Calculated properties

Task: estimate the optB88-vdW//rev-vdW-DF2 result for CH<sub>3</sub>CH<sub>2</sub>I(ad) → CH<sub>2</sub>CH<sub>2</sub>I(ad) + H(ad) on EtCp/Ru(0001) (EtCp precoverage 1.9 × 10¹⁴ cm⁻²) (periodic surface cell of 1.59 square nanometres) (remark: the same calculation in rev-vdW-DF2 missed its lab check on clean surfaces' barriers; the saddle is mainly another motion than the bond's breaking; a reactant or product has no intact minimum; the clean surface's cell may differ in width; the clean surface's value is doubtful; further bonds break past the saddle).
Answer: change in apparent activation energy relative to the clean surface, both measured from the gas phase 0.07 eV

Task: estimate the RPBE//rev-vdW-DF2 result for the reaction MoF<sub>5</sub>* + B* → MoF<sub>4</sub>* + BF* on Mo(110) precovered with 23.2 B per nm² (periodic surface cell of 1.12 square nanometres) (remark: the barrier may be too high, as the path starts above the reactants' lowest state; only an estimate, as no saddle converged).
Answer: change in apparent activation energy relative to the clean surface, both measured from the gas phase 0.95 eV

Task: estimate the optB88-vdW//rev-vdW-DF2 result for the dissociation step H<sub>2</sub>(a) → 2 H(a) on Ir(111) bearing an adlayer of 1.2 EtCp per square nanometre (periodic surface cell of 1.61 square nanometres) (remark: the same calculation in rev-vdW-DF2 missed its lab check on clean surfaces' barriers; the saddle is mainly another motion than the bond's breaking; the clean surface's cell may differ in width; the clean surface's value is doubtful).
Answer: change in apparent activation energy relative to the clean surface, both measured from the gas phase 0.04 eV

Q: What does RPBE//rev-vdW-DF2 give for the reaction Rh(CH2CHCH2)3* → Rh(CH2CHCH2)2(CH2CHCH)* + H* on Rh(111) precovered with 5.7 NH per nm² (1.57 nm² cell) (remark: the barrier may be too low, as DFT didn't follow the whole path; DFT didn't follow the whole path; it binds differently on the clean surface)?
A: The change in apparent activation energy relative to the clean surface, both measured from the gas phase is 1.33 eV.